Simulation summary

Crystal  Space group  Method  Volume [Å³ per atom]
KV3Si2O9  P63/mmc  r2SCAN+U  13
GaI  I4/mmm  r2SCAN+rVV10  34